Computed values

Ba8IrPt2Ag (space group P2/m) was studied in r2SCAN meta-GGA, where its zz component of the Ag electric-field-gradient tensor in its principal axis system equals 4.61 ×10²¹ V/m² and its EFG asymmetry (Ag) equals 0.48.